Calculated properties

SrCdSn2O6 (space group R-3), (0001) surface; DFT (r2SCAN); surface energy: 0.7 J/m²
orthorhombic PdGeSe (space group Pca21, #29); hybrid DFT (HSE06); calculated band gap: 0.1 eV
rhombohedral Si4BC4P (space group R3m, #160), temperature: 300, grain: 20; Boltzmann equation in r2SCAN+rVV10; mean lattice thermal conductivity at 300 K by the Boltzmann equation in r2SCAN: 369.51 W/(m K); lattice thermal conductivity in its worst direction at 300 K by the Boltzmann equation in r2SCAN: 309.83 W/(m K); ratio of the best direction's lattice thermal conductivity to the worst's at 300 K by the Boltzmann equation in r2SCAN: 1.29; mean width of the phonons, as a share of their frequency, at 300 K by the Boltzmann equation in r2SCAN: 0.14 %; share of the lattice thermal conductivity that is tunnelling between modes at 300 K by the Boltzmann equation in r2SCAN: 0.18 %; mean lattice thermal conductivity in r2SCAN with dispersion forces at 300 K in grains of 20 nm: 30.87 W/(m K)
rhombohedral HfNiO3 (space group R-3, #148); r2SCAN+U; shear modulus: 77 GPa; Young's modulus: 203 GPa